Simulation summary

At the harmonic transition-state theory on optB88-vdW//rev-vdW-DF2 level, Ru(tmm)(CO)* dissociation to Ru(CO)* + tmm* on the (0001) facet of ruthenium (tmm: trimethylenemethane) (remark: the same calculation in rev-vdW-DF2 missed its lab check on barriers; close to its periodic image, so may depend on the cell's size) shows a log10 k_fwd (s⁻¹) at 200 °C of 5.1, a log10 k_fwd (s⁻¹) at 300 °C of 6.4, a log10 k_fwd (s⁻¹) at 400 °C of 7.3 and a log10 of the backward rate constant in site⁻¹ s⁻¹ at 300 °C and unit coverages of 6.9.

According to PBEsol on r²SCAN+rVV10 geometries, a proton bound to O at the 180° domain wall on (21-30) in wurtzite ZnO (an IDB* with a kink every 2½ cells, whose step moves those kinks, charge +1, one defect per 89 Å² of wall) (remark: not checked against measurements; the defect partly reverses its neighbours; uncorrected for its images' field, which can attract the wall) has an easier-direction activation barrier for a domain-wall step across the defect of 0.597 eV, an activation energy of the single wall step that crosses the defect, taken in the harder direction of 0.597 eV, an overall barrier to wall passage through the defect, lower-barrier direction of 0.842 eV and an overall DW propagation barrier across the defect site (harder direction) of 0.882 eV.

At the transition-state theory on rev-vdW-DF2//r²SCAN+rVV10 level, the reaction Ga(CH3)2* → GaCH3* + CH3* (decomposition of an adsorbed fragment; the group's CH3 moves to a surface Ga atom that is two bonds from its site, and its Ga atom bonds to a surface As atom that is bonded to its site) at a threefold atom at the trench's edge and the dimer atom that it bears (Ga-CH3 and As-Ga(CH3)2) on otherwise clean GaAs(001)-β2(2×4) (2.55 nm² cell) (remark: r2SCAN+rVV10 missed its lab check on barriers; the surface rearranged as it relaxed) shows a decadic logarithm of the kinetic constant for passing over the barrier, k in s⁻¹, at 400 °C of 3.5, a decadic logarithm of the kinetic constant for passing over the barrier, k in s⁻¹, at 550 °C of 5.1 and a decadic logarithm of the kinetic constant for passing over the barrier, k in s⁻¹, at 700 °C of 6.2.

According to a collision-limit estimate on r²SCAN-D4//PBE0-D3(BJ), the gas-phase reaction WI5 → WI4 + I (remark: not checked against measurements) has a log10(k∞,max/s⁻¹) at 200 °C of 3.4, a log10(k∞,max/s⁻¹) at 300 °C of 5.5 and a log10(k∞,max/s⁻¹) at 400 °C of 7.1.

At the DFT-r2SCAN level, a Si dangling bond (backed by three C) near the interface of SiO2 on the polar faces of 4H-SiC (0.8 Å into the 4H-SiC from interface 1, the Si face, (0001), of 4H-SiC against SiO2, total charge 0, reaction: Si-H → H in one of that atom's back bonds) (remark: one path at one site in one model; the same calculation in HSE06 missed its lab check) shows an E_a,fwd of 3.30 eV, a reverse energy barrier of 0.17 eV and a reaction energy of 3.13 eV.

According to B3LYP-D4/C-PCM, the third transition state in the aqueous cleavage of the Si-C bond of Si(OH)F2-CH3 (a cluster model of a low-k organosilicate) by HF2⁻ (3 further explicit waters, etchant at 1 mol/L, associative path; at this point: 3 H transfers) has a distance between the central Si and the leaving C of 1.917 Å and a magnitude of the imaginary wavenumber of 512 cm⁻¹.

According to r²SCAN with half a core hole, an O atom (neighbours Ga at 1.82 Å (which has 4 O), In at 2.11 Å (5 O), Zn at 2.18 Å (4 O), In at 2.22 Å (6 O); 1.58 Å from the defect) at an O vacancy (charge +2; the missing O was bonded to 1 In, 2 Ga and 1 Zn; nearest metals Zn at 2.0 Å, In at 2.1 Å, Ga at 2.2 Å, Ga at 2.3 Å and In at 3.7 Å) in amorphous oxide with a metal composition of In:Ga:Zn = 3:1:2 (1 eV broadening applied, energy calibrant: measured ZnO peak) (remark: not checked against measurements; a learned potential made the glass; includes a lasting rearrangement of the glass) has an O K-edge XAS peak cross-section (1st of 2 peaks) of 1.16 Mb and an O K-edge absorption cross section at the 2nd of 2 peaks of 0.91 Mb.

According to DFT-r2SCAN, Cr on Si's site in beta-Si3N4 [P63/m] (neutral, 2 unpaired electrons) has a nearest-neighbor Cr–N distance of 1.80 Å, a bond-stretching force constant k between Cr and its nearest N neighbor of 18.3 eV/Å², a chromium–nitrogen separation for the 2nd through 4th closest neighboring nitrogen atoms of 1.84 Å and a radial force constant k_r between Cr and each of the 2nd to 4th closest neighbouring N atoms of 14.7 eV/Å².